Crystal	Case	Theory	Remark	Result
polar orthorhombic (Pca21) Hf0.5Zr0.5O2 with Al on 6.25% of the cation sites, Gd on 6.25% of the cation sites and compensating vacancies on 3.12% of the O sites	stress-free, one quasi-random Hf14Zr14Al2Gd2O62 cell	DFT (PBEsol)	not checked against measurements; 4f levels left out	calculated energy gap (counting any defect levels) 3.5 eV
polar orthorhombic (space group No. 29) Hf0.5Zr0.5O2 co-substituted with La (12.5% of cation sites) and Ce (6.25% of cation sites) plus compensating O-site vacancies (3.12% of O sites)	fully relaxed, single Hf13Zr13La4Ce2O62 SQS	r2SCAN meta-GGA	not checked against measurements; the polar phase is strongly distorted	calculated energy gap (counting any defect levels) 1.9 eV
wurtzite AlN with Ca on 16.7% of the cation sites and Hf on 16.7% of the cation sites	(0001) film at -2% biaxial strain, one quasi-random Al32Ca8Hf8N48 cell	r2SCAN meta-GGA	the same calculation in HSE06 missed its lab check	calculated energy gap (counting any defect levels) 2.2 eV
perovskite SrTiO3	(110) film at 0% biaxial strain, space group R3c	DD-PBE0 on r²SCAN+rVV10 geometries	not checked against measurements; its symmetry isn't settled	calculated energy gap 3.4 eV